Simulation summary

Formula; Space group; System; Functional; Remark; Result
cubic Al4CaMg; F-43m, no. 216; -; r2SCAN, for the best-conducting or the mean polarisation; -; E_pl of the lowest plasmon mode (best-conducting or average polarization) 13.70 eV
rhombohedral Cl3GeRb; R3m, no. 160; -; G0W0@r2SCAN (with r2SCAN's spin-orbit coupling added); -; "calculated direct bandgap E_g,dir (G0W0 with SOC) 3.73 eV; lowest direct bandgap relative to the fundamental bandgap (one-shot GW with spin-orbit interaction) 0.00 eV"
tetragonal CaGaN; P4/nmm, no. 129; -; r2SCAN+rVV10, for the best-conducting or the mean polarisation; -; interband onset energy (interband ε₂ = 1, best-conducting or average polarisation) 0.49 eV
tetragonal Cl4ORbTa; P4, no. 75; -; r2SCAN+rVV10; -; V/N 26.2 Å3/atom
orthorhombic CoCuILa2; Amm2, no. 38; -; DFT (r2SCAN); -; total magnetic moment per atom 0.00 μ_B/atom
triclinic O21P6SiTh2; P-1, no. 2; -; DFT (r2SCAN); -; calculated band gap 5.65 eV
orthorhombic F2O3SeZr; Pnma, no. 62; -; a learned potential, harmonic, on a structure that the potential relaxed and DFT didn't; -; "minimum optical mode frequency at Γ from a machine-learning force field (MLFF, imaginary modes negative) 40 cm^-1; highest Γ-point phonon frequency without LO-TO splitting (machine-learning potential) 942 cm^-1; MLIP-predicted frequency of the softest cell-doubling mode (negative for an unstable mode) 21 cm^-1; most negative phonon frequency (MLIP, 0 if no imaginary modes) 0 cm^-1; maximum phonon frequency (machine-learning potential) 951 cm^-1; MLIP-predicted mean phonon wavenumber 357 cm^-1"
Ca2Mg(BO3)2; C2/m; -; DFT (r2SCAN); -; V/N 10.3 Å3/atom
tetragonal BaNa2S4Sn; I-42m, no. 121; -; DFT (r2SCAN); without LO-TO splitting; ω_max(Γ) 346 cm^-1
CaY2Al2; Pmmn; -; DFT (r2SCAN); -; "mass density 3.08 g/cc; energy above the convex hull of competing phases 37 meV per atom; energy of cohesion 3.85 eV per atom; N(E_F) 0.70 per eV per atom"
KNbMoO6; Pmn21; -; DFT (r2SCAN); -; V/N 14.3 Å3/atom
rhombohedral AcH2Pt; R-3m, no. 166; -; DFT (r2SCAN); -; "mass density 10.22 g/cc; energy of cohesion 4.28 eV per atom; N(E_F) 0.332 per eV per atom"
orthorhombic Bi3NaNi3Ti2; Imm2, no. 44; temperature: 300; Boltzmann equation in PET-OMat (on a structure that the potential relaxed and DFT didn't); -; phonon MFP at 50% of cumulative κ_L at 300 K from the Boltzmann transport equation with an MLIP 51.3 nm
tetragonal Br4MnRb2; I4/mmm, no. 139; -; constrained RPA (on PBEsol's bands without spin); -; "U_cRPA (frontier d bands) 4.5 eV; cRPA Hund's coupling J for the frontier d bands 0.47 eV; U/W for the frontier d manifold in the constrained random-phase approximation 1.99; ion-to-ion electron-transfer cost over the orbitals' spread due to hopping 5.45"
TcO3F; P-421m; -; r2SCAN+rVV10; -; "mass density 4.30 g/cc; energy above the convex hull of competing phases 7 meV per atom; energy of cohesion 4.82 eV per atom"
tetragonal BeFeNb4; P4/mcc, no. 124; -; DFT (r2SCAN); -; V/N 15.5 Å3/atom
TiSnF6; Fm-3m; -; DFT (r2SCAN); -; V/N 19.3 Å3/atom
rhombohedral In2MgSe4; R-3m, no. 166; -; DD-RSH-CAM with spin-orbit coupling; -; calculated band gap 1.59 eV
LuAu2; I4/mmm; -; DFT (r2SCAN); -; formation energy -0.92 eV per atom
Mg3InSb3; P2/m; -; DFT (r2SCAN); -; total magnetic moment per atom 0.00 μ_B/atom
tetragonal BaSn2Zn2; P4/nmm, no. 129; -; DFT (r2SCAN); -; "highest Γ-point phonon frequency without LO–TO splitting 182 cm^-1; frequency of the lowest-lying optical mode 13 cm^-1; vibrational frequency of barium moving in phase with its own copies 80 cm^-1"
cubic BiLaRh; F-43m, no. 216; -; linear response in PBEsol; -; EPC constant λ 2.09
rhombohedral CdCs2O6Se2; R-3m, no. 166; -; hybrid DFT (HSE06); -; calculated band gap 5.19 eV
orthorhombic MgSiSr; Pnma, no. 62; -; DFT (r2SCAN); -; "mass density 3.05 g/cc; energy above the convex hull of competing phases 12 meV per atom; energy of cohesion 3.19 eV per atom"